First-principles data

Formula; Symmetry; Case; Method; Remark; Result
unmodified copper (110); -; ordered monolayer of the carboxylic acid C19H38O2 (R-COOH → RCOO* + ½ H2, R = octadecyl); BEEF-vdW on rev-vdW-DF2 geometries; this kind of calculation missed its lab check; coverage Γ of lowest E per molecule (tested at 3.72, 4.46 and 5.58) 3.72 molecules/nm²
monoclinic gallium oxide; -; Ga-site Sn adjacent to O-site C, charge +1, on the O site with 3 Ga at 1.84 to 1.94 Å and the Ga site with 6 O at 1.94 to 2.07 Å, atom: Ga with 3 O at 1.85 to 1.89 Å and 1 C at 1.94 Å, 1.9 Å from the defect; r2SCAN meta-GGA; -; "ground-state Bader charge of Ga 1.73 e; Ga Bader charge variation ΔQ with respect to the perfect lattice -0.18 e"
zinc blende ZnS; F-43m; Zn-site Ir; DD-RSH-CAM; -; 300 K emission peak width (FWHM) for capture of a CBM electron by the +1 charge state 0.38 eV
Si–O bond cleavage in Si(OSiH3)F2-OSiH3 (a cluster model of SiO2) by H3PO4 together with H3O⁺ in aqueous solution; -; 3 more waters included explicitly, 1 mol dm⁻³ etchant with its components already associated, proceeds associatively; PBE0-D3(BJ)/SMD//B3LYP-D4; this method missed its lab check; "Gibbs free energy of the reactant complex relative to the separated reactants at 25 °C 33.6 kJ mol⁻¹; ΔG of TS1 for Si-O bond formation at 25 °C with respect to the separate reactants 66.8 kJ mol⁻¹; relative Gibbs energy of the adduct INT2 (25 °C, separated reactants as zero) 54.7 kJ mol⁻¹; ΔG(separated reactants → adduct IM3) at 25 °C 67.4 kJ mol⁻¹; G_rel of the 3rd TS (Si-O bond-breaking step, T = 25 °C, zero at isolated reactants) 71.8 kJ mol⁻¹"
formation of cyclo[CCCHCH2CHCCHCH]* and H* from cyclo[CCCH2CHCCHCH2CH]* on the Pt(111) facet; -; -; r2SCAN+rVV10//rev-vdW-DF2; the same calculation in rev-vdW-DF2 missed its lab check; transition-state energy relative to the adsorbed reactant 1.10 eV
a free-standing (10-10) film of 6 cation layers cut from wurtzite (P63mc) AlN; -; 3×2 cell, bare, doped with 1 In for Al per 92 Å² cell, dopants in the outermost cation layer; one-shot HSE06 on r2SCAN+rVV10 orbitals and geometries; not checked against measurements; solution energy (taking up wurtzite InN and giving off wurtzite AlN) -0.070 eV per In
w-Al0.67Sc0.33N with 2.08% P on the anion sublattice; -; zero stress, single Al32Sc16PN47 SQS, lowest-energy unconstrained switching path found, 48 f.u. reversed; HSE06 on r2SCAN+rVV10 geometries; not checked against measurements; energy barrier to polarisation reversal, ΔE_b 55.3 meV per formula unit
amorphous indium gallium zinc oxide with an atomic ratio of In:Ga:Zn = 1:3:6; -; "H atom (neighbours Zn at 1.67 Å (which has 3 O), In at 1.90 Å (3 O); nearest O at 2.52 and 2.60 Å) at an O vacancy with one H 2.4 Å away (charge -1; as H on metal; the missing O was bonded to 2 In, 1 Ga and 1 Zn; the metals nearest to the vacant site are In at 1.7 Å, Ga at 1.9 Å, Zn at 2.3 Å, In at 2.6 Å and Zn at 3.4 Å)"; LAK on r2SCAN geometries; "such values missed their lab check, which had only other elements; a learned potential made the glass; it may ionize in a larger cell; metals trap two of the electrons, and in HSE06 such forms are almost never as stable as charge +1"; "C_Q (e²qQ/h) of ²H 0.070 MHz; electric-field-gradient (EFG) asymmetry η 0.19"
free-standing (100) slab of antipolar orthorhombic (Pbca) Hf0.5Zr0.5O2 with 6 cation layers; -; indexed with a = 10.0 Å, b = 5.2 Å, c = 5.1 Å, alternating Hf/Zr layers, coverage of 2 HF per 27 Å² surface cell on each side; LDA on r2SCAN+rVV10 geometries; "not checked against measurements; sensitive to the arrangement of H"; magnitude of the vacuum-level step across the film 0.00 eV
gaseous ReO(OMe); -; name: methoxooxorhenium; binary-encounter-Bethe (BEB) theory on G0W0 levels//ωB97X-D3(BJ); not checked against measurements; "total electron ionization (EI) cross-section maximum 12.0 Å²; peak position of the electron-impact ionization cross section 78 eV"
amorphous In-Ga oxide (In:Ga = 1:5); -; "O atom (neighbours Ga at 1.85 Å (which has 4 O), Ga at 1.88 Å (4 O), Ga at 1.97 Å (4 O); 2.48 Å from the defect) at an O vacancy (charge +2; the missing O was bonded to 4 Ga; nearest metals Ga at 2.1 Å, Ga at 2.3 Å, Ga at 2.4 Å, Ga at 2.7 Å and Ga at 3.1 Å)"; HSE06 ΔSCF on r2SCAN geometries; "not checked against measurements; a learned potential made the glass; includes a lasting rearrangement of the glass; without the cell's charged background, about 0.2 eV higher per unit of positive charge"; O 1s core-level binding energy shift relative to the O average in the defect-free film 0.83 eV
intermediate of the gas-phase ligand exchange Mo((CH3)3CN)2(N(CH3)2)2 + AlH(CH3)2 → MoH((CH3)3CN)2(N(CH3)2) + Al(N(CH3)2)(CH3)2; -; singlet state, after bond formation but before bond cleavage; PBE0-D3(BJ)//ωB97X-D3(BJ); not checked against measurements; H − H(separated reactants) at 298 K -145.0 kJ mol⁻¹
a shorted capacitor of polar (Pca21) HfO2 (001) between C-ended TiC(111) electrodes; -; 8 cation planes thick, rock-salt TiC strained to fit the film, single domain, polarization counted from cubic fluorite; PBEsol with a finer k-mesh on r2SCAN+rVV10 geometries; "the same calculation in HSE06 missed its lab check; an electrode reconstructed; an interface reacted"; "conduction-band offset from the electrode Fermi level (P away from the interface) 1.57 eV; n-type SBH (polarization into the interface) 2.69 eV; Schottky barrier for holes Φ_Bp (P away from the contact) 2.92 eV; φ_Bp at the interface where P points from the film into the electrode 1.79 eV"
MgAl2O4 (magnesium aluminate); Fd-3m; spinel lattice, [-1-12] shear in the (111) plane, with all other stresses relaxed; r2SCAN meta-GGA; past the first instability in r2SCAN; "minimum eigenvalue of the acoustic tensor at 24.5% shear strain -6.2 GPa; minimum eigenvalue of the acoustic tensor at 28% shear strain -18.6 GPa"
subsurface N interstitial in Si/Ti-terminated C54-TiSi2(131); -; axes a < b < c, the most weakly bound atom of an adsorbed layer of 5.4 N atoms/nm² (4 per cell), with the others left on the surface, most stable site 2.15 to 4.3 Å deep; rev-vdW-DF2; -; "frequency ν of the softest of the three localized N modes with the host held fixed 296 cm^-1; middle of three vibrational eigenfrequencies with only the N atom free to move 655 cm^-1; frozen-host frequency of the hardest of the three vibrational modes of the nitrogen atom 750 cm^-1"
Rh(111) (clean surface); -; Co atom (bonded to H and 4 C, and to 3 Rh of the surface) of intact adsorbed CoCp2, adsorbed at an areal density of 1.01/nm²; PBEsol ΔSCF on r2SCAN+rVV10 geometries; "its lab check passed, but had no case like this; partly dissociated, with a bond stretched by over 18%; includes a rearrangement of the slab; its calibration, in a metal, may not carry over; about the mean of a spin-split line; less sure for a transition metal in a compound"; Co 2p3/2 core-level binding energy (CLBE, Fermi-level reference, aligned to one measured peak) 777.70 eV
unmodified molybdenum (110); -; ordered monolayer of the phosphonic acid C6H2F5O3P (R-PO(OH)2 → RPO3H* + ½ H2, R = pentafluorophenyl), areal density 4.09 nm⁻², 2-molecule supercell; rev-vdW-DF2; "this kind of calculation missed its lab check; such tilts were far too large"; average tail tilt angle from the surface normal 5 °
reaction Al(N(CH3)2)(EtCp)* → Al(N(CH3)2)* + (EtCp)* on Al-terminated NiAl(100); -; -; RPBE//rev-vdW-DF2; "an adsorbate's ring lies on the surface, and has nearly left its metal; the barrier may be far too high, as the top wasn't joined to the reactant; no saddle, as the path falls straight to the products"; energy of the highest point on the proposed path relative to the adsorbed reactant 0.43 eV
aqueous cleavage of the Si-O bond of SiF3-OAl(OH)3⁻ (a cluster model of a silicate of Al) by water (helped by H3PO4); -; 3 additional explicit water molecules, 1 M etchant, associative mechanism; PBE0-D3(BJ)/SMD//B3LYP-D4; "this method missed its lab check; the change with temperature is unreliable; the vibrations don't confirm a saddle; the metal has fewer neighbors than in many solids, so may react far more easily than its film; the metal may hold too few waters; forms with a further bridge, which can be much lower, were left out"; "common logarithm of the transition-state theory (TST) rate per bond per second in 1 molar etchant at 80 °C 4.4; common logarithm of the transition-state theory (TST) rate per bond per second in 1 molar etchant at 160 °C 3.4"
Al8SbAs7; F-43m; Sb-site N, ordered alloy, chemical potentials referenced to the elemental phases; r2SCAN with HSE06 band edges; not checked against measurements; "E_form (E_F at midgap) -1.05 eV; favoured charge state with the Fermi energy at the middle of the band gap 0.00 e"
hydroxylated (-111) face of monoclinic-phase HfO2 bearing 2.3 terminal and 2.3 bridging OH groups per square nanometer; -; "C atom (bonded to 3 H and C; one of 8 alike) of intact adsorbed Hf(OiPr)4, adsorbed at an areal density of 0.57/nm²"; PBEsol ΔSCF on r2SCAN+rVV10 geometries; not checked against measurements; core-level C 1s binding-energy shift (relative to C bonded to 3 H and C in gaseous Hf(OiPr)4) -0.70 eV
orthorhombic HfO2(100) film on an amorphous SiO2 substrate; -; "O atom (bonded to 1 Si at 1.60 Å and 1 Hf at 2.06 Å with an angle of 103°; 2.6 Å from the defect's centre; 0.9 Å into the amorphous SiO2 from the interface) at interstitial H (charge -1; 1.1 Å into the orthorhombic HfO2 from the interface) in a stack"; HSE06 ΔSCF; "atoms' shifts narrowly missed their lab check; one small model of the interface; includes this model's interface dipole"; O 1s core-level shift from the average line within undefected orthorhombic-phase HfO2 -0.73 eV
interstitial hydrogen in amorphous indium tin zinc oxide (In:Sn:Zn = 3:1:2); -; averaged over O sites with O–In coordination number 3; r2SCAN meta-GGA; "a learned potential made the glass; not checked against measurements"; relative site energy versus the average O site (q = +1) -0.30 eV
gas-phase dissociation Ta(NtBu)(OH) → Ta(NtBu) + OH; -; -; CCSD(T)//ωB97X-D3(BJ); not checked against measurements; ΔE_diss(0 K) 5.12 eV
O_i near the a-Al2O3/a-InGaZn4O7 interface; -; 5.7 Å deep in amorphous InGaZn4O7 measured from interface 1, +1 state with 1 Ga and 2 Zn neighbours, -2 state with 3 Ga neighbours, E_F = E_VBM of a-InGaZn4O7, relative to free O2 molecules; r2SCAN meta-GGA; "one site in one model; includes a wider rearrangement of the stack; the defect moves or rebonds away from this site; not converged with the cell's size; its depth differs with its charge; not checked against measurements"; E^f (q = -2) 2.24 eV
Si-doped GaP (F-43m, 6.25% of Ga sites substituted, 1.5×10²¹ cm⁻³); -; non-SOC calculation, ordered array of neutral impurities, host at its undoped r2SCAN lattice constants; LAK on r2SCAN geometries; not checked against measurements; "E_c(L) − E_CBM in the undoped host 0.234 eV; Δ(E_L − E_c) of the L conduction valley on doping -0.070 eV; height of the zone-center valley above the bottom of the conduction band in the pure host 0.657 eV; Γ-valley energy relative to the conduction band edge (doped minus undoped) 0.043 eV"
β-silicon nitride; P63/m; Rh interstitial defect, charge -2, spin 1/2, about C3h symmetry, nucleus: Rh with 3 Si at 2.45 to 2.47 Å and 3 N at 2.55 to 2.58 Å, part of the defect and with the most spin; r2SCAN on HSE06 geometries; this charge is never the stable one; spin density integrated over the atom's Voronoi cell 0.247 electrons
3C-silicon carbide; -; Si-site Fe, 3C polytype, charge +2, spin 1, about Td symmetry, nucleus: Si with 4 C at 1.87 to 1.92 Å, 3.11 Å from the atom with the most spin, mean of 12 alike; DD-PBE0 on HSE06 geometries; may be spin-contaminated; spin density integrated over the atom's Voronoi cell 0.012 electrons
amorphous Ga-Zn-O with Ga:Zn = 1:2; -; "O atom (bonded to 1 Ga and 3 Zn; 3.18 Å from the defect) at an O vacancy holding one H (charge +1; as H on metal; the missing O was bonded to 1 Ga and 3 Zn; nearest metals Ga at 1.8 Å, Zn at 2.0 Å, Zn at 2.3 Å, Zn at 3.1 Å and Ga at 3.4 Å)"; r2SCAN meta-GGA; "such values missed their lab check; a learned potential made the glass; includes a lasting rearrangement of the glass"; "NQCC C_Q for ¹⁷O -2.19 MHz; electric-field-gradient (EFG) asymmetry η 0.73"
w-aluminum nitride; -; Al-site Zr adjacent to Al-site Ti, charge +1, spin 1/2, about Cs symmetry, nucleus: Ti with 4 N at 1.94 to 2.07 Å, part of the defect and with the most spin; HSE06 hybrid DFT; "transition-metal guests' couplings missed their lab check; the orbital term is left out, and may be large"; A_dip(⁴⁷Ti) (A∥ = A_iso + 2A_dip) 14.3 MHz
H2O2* → OOH* + H* on Ir(111) precovered with 2.9 CH2CHCH2/nm²; -; 1.03 nm² surface supercell; r2SCAN+rVV10//rev-vdW-DF2; "the same calculation in rev-vdW-DF2 missed its lab check on clean surfaces' barriers; an adsorbed state may be short-lived"; reverse barrier referenced to the products adsorbed separately 0.78 eV
amorphous Ga-Zn-O with Ga:Zn = 2:1; -; "Ga atom (bonded to 4 O; 3.79 Å from the defect) at interstitial H (charge +1; as a hydroxyl; nearest metals Ga at 2.3 Å, Ga at 2.6 Å, Ga at 2.7 Å, Ga at 3.1 Å and Ga at 3.3 Å)"; LAK on r2SCAN geometries; "such values missed their lab check; a learned potential made the glass; includes a lasting rearrangement of the glass"; ⁷¹Ga NMR quadrupolar coupling parameter C_Q -15.7 MHz